Computed values

crystal & symmetry & case & functional & remark & ΔE$_{f}$ [eV] \\
\hline
Ti$_{8}$N$_{3}$O & No. 12 & neutral interstitial Ti, 36-atom cell, from the pure elements & HSE06 & doubtful: it includes the strain energy of another functional's geometry & 5.27 \\
scandium(III) selenide (Sc$_{2}$Se$_{3}$) & No. 15 & neutral interstitial Se, 30-atom cell, Se-rich & PET-OMat-S (machine-learned potential) & - & 1.16 \\